Calculated properties

| Crystal | Space group | Case | Method | Remark | Surface energy per unit area [J m-2] |
|---|---|---|---|---|---|
| RbK2OsO4 | I-4m2 | (100) surface, 6.3 Å film | r²SCAN+rVV10 | doubtful: the reference from which the result counts may be unsound | 0.57 |